{"formula": "HfZrAl", "sg": "C2/m", "case": "2 + 2 superlattice", "xc": "DFT-r2SCAN", "average DOS within approximately ±0.4 eV of the Fermi level [states/eV per atom]": 0.791}